First-principles data

At the MACE-MPA-0 (machine-learned potential) level, Cd₅S₃Se₂ [Immm] shows a formation energy of -0.50 eV/atom.